We ran r²SCAN+SOC on Magnéli phase W10O29 (+1.2% shear strain between [001] and [010]) and found that its density of states within about 0.4 eV of the Fermi level is 0.108 states/eV per atom.